alpha-cristobalite germanium dioxide by r2SCAN50+SOC → computed direct band gap 9.524 eV; vs observed: GeO2 (rutile, P42/mnm): optical gap = 5.35 eV (direct-allowed transition)
Cs$_2$PtC$_2$ (P$\bar{3}$m1) by rMS-RPBEl → computed direct band gap 1.260 eV